First-principles data

## MgMo6Se8 (P-1)
r2SCAN results
modulus of rigidity (G): 23 GPa
E: 61 GPa

## ordered Ba₀.₅Ca₀.₅F₂ (I4₁/amd)
r²SCAN+U results
modulus of rigidity (G): 29 GPa
E: 76 GPa

## CsTi3W4Si14N28 (P-6)
r2SCAN results
modulus of rigidity (G): 43 GPa
E: 108 GPa

## NbO(AsO₄) (Cc)
r2SCAN results
modulus of rigidity (G): 42 GPa
E: 100 GPa